Calculated properties

- Ruddlesden–Popper Ir₂Sr₃O₇ (C2/c): r²SCAN formation energy per atom -2.02 eV atom⁻¹
- Rb4Y11ScHf8O36 (R-3m): r2SCAN+rVV10 formation energy per atom -3.65 eV atom⁻¹